First-principles data

We ran DFT (r2SCAN) on Hf₄Mo in C2/m and found that its density of states within about 0.2 eV of the Fermi energy is 0.973 states/eV per atom and its E − E(R3̄m) is 15.06 meV atom⁻¹.

When VPt3Zn2 in P4/mmm (-1.6% biaxial strain in the (001) plane) is calculated with OFR2, the density of states within about 0.2 eV of the Fermi energy is 0.500 states/eV per atom.

When FeCo₅Al₄ in P4/mmm (at 15 GPa) is calculated with DFT-PBEsol, the density of states within about 0.2 eV of the Fermi energy is 0.457 states/eV per atom, the near-E_F spin polarization is -1.11 %, the maximum atom-resolved spin moment is 2.679 Bohr magnetons, the magnetocrystalline anisotropy per atom (positive favours an easy axis over an easy plane) is 0.012 meV atom⁻¹, the K_MCA (> 0 for an easy axis) is 0.190 MJ/m³ and the μ_orb of the most magnetic element is 0.046 Bohr magnetons.

We ran LDA (VWN) on Mn₂FePtPd₂ in P4mm (+3% uniaxial strain along [110]) (remark: not the ground state) and found that its density of states within about 0.2 eV of the Fermi energy is 0.727 states/eV per atom, its near-E_F spin polarization is -60.87 % and its maximum atom-resolved spin moment is 3.901 Bohr magnetons.

We ran hybrid DFT (HSE06) on HfMo5 in Cmmm and found that its density of states within about 0.2 eV of the Fermi energy is 0.380 states/eV per atom, its Hill shear modulus is 114.9 GPa, its Hill-averaged Young's modulus is 298.1 GPa, its Poisson's ratio (Hill) is 0.297, its speed of sound (longitudinal, polycrystalline) is 5.943 km/s and its transverse wave speed c_T in a polycrystalline solid is 3.193 km/s.

We ran DFT-PBEsol on Pb₄Ge₃Sn in Cmm2 (+1% biaxial strain in the (100) plane) and found that its density of states within about 0.2 eV of the Fermi energy is 0.291 states/eV per atom and its average in-plane stress (tensile positive) is 0.537 GPa.

When Y₂CoNi₄Si₃ in P4̄m2 (+2% uniaxial strain along [100]) is calculated with SOGGA, the density of states within about 0.2 eV of the Fermi energy is 0.814 states/eV per atom, the near-E_F spin polarization is -20.52 %, the maximum atom-resolved spin moment is 1.545 Bohr magnetons, the energy difference ΔE with respect to the unstrained lattice is 2.850 meV atom⁻¹ and the uniaxial stress σ (positive in tension) is 3.319 GPa.

We ran WC on Zn₃Pt₂Ga₄ in C2/m and found that its density of states within about 0.2 eV of the Fermi energy is 0.298 states/eV per atom.

We ran DFT-PBEsol on HfZrNbSb in I4/mmm (on the lattice of ZrTiNbSb) and found that its density of states within about 0.2 eV of the Fermi energy is 0.580 states/eV per atom.

When WCo₄Rh₄ in Cm is calculated with DFT (r2SCAN), the density of states within about 0.2 eV of the Fermi energy is 0.902 states/eV per atom, the near-E_F spin polarization is -46.32 % and the maximum atom-resolved spin moment is 2.042 Bohr magnetons.

When V₄N in Pm3̄m (+1% biaxial strain in the (110) plane) is calculated with LDA (VWN), the density of states within about 0.2 eV of the Fermi energy is 1.196 states/eV per atom.

We ran DFT (r2SCAN) on In₃SiN in Cmcm and found that its density of states within about 0.2 eV of the Fermi energy is 0.374 states/eV per atom.

We ran DFT-PBEsol on Hf₃SiO in Cmcm (at 1.5 GPa) and found that its density of states within about 0.2 eV of the Fermi energy is 0.306 states/eV per atom.

When Fe₅Si in P6̄2m (+1% biaxial strain in the (0001) plane) is calculated with DFT (r2SCAN), the density of states within about 0.2 eV of the Fermi energy is 0.753 states/eV per atom, the near-E_F spin polarization is -58.04 % and the maximum atom-resolved spin moment is 2.707 Bohr magnetons.

When Ta3Pt2 in I4/mmm (on the lattice of Ta3Au2) is calculated with TM, the density of states within about 0.2 eV of the Fermi energy is 0.755 states/eV per atom.

When AgLi₈ in I4/mmm is calculated with DFT-PBEsol, the density of states within about 0.2 eV of the Fermi energy is 0.460 states/eV per atom.